{"compound": "GdNiAl", "space_group": "No. 189", "method": "HISS", "calculated band gap [eV]": 0.0}